Simulation summary

| crystal | system | method | remark | N<sub>contacts</sub>/A for Al(film)–Mo(electrode) [per nm²] | smallest interatomic separation between film-side Al and electrode-side Mo [Å] | mean interfacial bond length between film Al and electrode Mo [Å] |
|---|---|---|---|---|---|---|
| wurtzite Al<sub>0.86</sub>B<sub>0.14</sub>N(0001) capacitor with shorted MoSi<sub>2</sub>(110) electrodes | 8 cation planes thick, ordered alloy with zigzag chains of the rarer cation, tetragonal MoSi2 strained to fit the film, abrupt single-domain model, at the interface that the polarization points toward | r2SCAN+rVV10 | not checked against measurements; an electrode reconstructed | 10.8 | 2.62 | 2.89 |